* MoO2Cl2 on GaN(0001), top Ga atoms three-quarters OH-terminated and one-quarter H2O-terminated, adsorbed as the whole molecule, 0.95 per square nanometre: r2SCAN+rVV10 (remark: not checked against measurements; the slab has an unscreened polarization field; the surface is metastable, as it has a lower form; a bond of the surface opens) adsorption energy (negative if bound) -1.39 eV
* InMe3 adsorbed on Si(100)-(2×1), with one OH and one H on each dimer, and every OH on the same side of the row, coverage 0.85 per nm², intact: RPA@PBEsol//r2SCAN+rVV10 (remark: not checked against measurements) adsorption energy (negative if bound) -0.72 eV
* CH3CH(CH3)CH3 on the Al/Ni-terminated (110) surface of NiAl: optB88-vdW//rev-vdW-DF2 (remark: the same calculation in rev-vdW-DF2 missed its lab check) adsorption energy (negative if bound) -0.45 eV, formation energy (against CH4(g) and H2(g)) 1.45 eV
* C2H6 adsorbed on Co/Si-terminated CoSi2(110): optB88-vdW//rev-vdW-DF2 (remark: the same calculation in rev-vdW-DF2 missed its lab check) adsorption energy (negative if bound) -0.31 eV, formation energy (against CH4(g) and H2(g)) 0.40 eV
* Mo(C6H6)2 adsorbed on α-cristobalite SiO2(101) with a mixed termination of 2.4 trimethylsiloxy and 2.4 OH nm⁻², adsorbed as the whole molecule, 0.61 per square nanometre: ωB97M-V//r2SCAN+rVV10 (remark: not checked against measurements; one of several forms of this termination) adsorption energy (negative if bound) -0.61 eV
* HF adsorbed on β-Si3N4(0001) with 6.0 Si-H and 6.0 NH per nm², coverage 0.67 per nm², intact: RPA@PBEsol//r2SCAN+rVV10 (remark: not checked against measurements) adsorption energy (negative if bound) -0.29 eV
* benzene adsorbed on bare α-MoO3(010), adsorbed as the whole molecule, 0.77 per square nanometre: RPBE-D3//r2SCAN+rVV10 adsorption energy (negative if bound) -0.32 eV
* MoOF2 on Mo(321): r2SCAN+rVV10//rev-vdW-DF2 (remark: the same calculation in rev-vdW-DF2 missed its lab check; some starts fell apart, so it may be short-lived) adsorption energy (negative if bound) -5.78 eV, formation energy (against Mo(s), HF(g), H2O(g) and H2(g)) -4.44 eV
* HfCp(NMe2)3 adsorbed on a free monolayer of MoS2, coverage 0.72 per nm², intact: ωB97M-V//r2SCAN+rVV10 (remark: not checked against measurements) adsorption energy (negative if bound) -0.91 eV
* SiH3(NiPr2) adsorbed on clean Ge(100)-(2×2), primitive cell, buckled dimers, adsorbed as the whole molecule, 0.78 per square nanometre: r2SCAN+rVV10 (remark: this method missed its lab check) adsorption energy (negative if bound) -0.99 eV
* SiH3(NMe2) adsorbed on Si0.5Ge0.5(100), with OH on each dimer's Si and H on its Ge, on alternate sides of the row, coverage 0.82 per nm², intact: HSE06-D3//r2SCAN+rVV10 (remark: not checked against measurements; one random arrangement of the alloy) adsorption energy (negative if bound) -0.75 eV
* BCl3/InP(110) adsorption system with a bare substrate, adsorbed as the whole molecule, 0.68 per square nanometre: RPBE-D3//r2SCAN+rVV10 (remark: the same calculation in r2SCAN+rVV10 missed its lab check) adsorption energy (negative if bound) -1.22 eV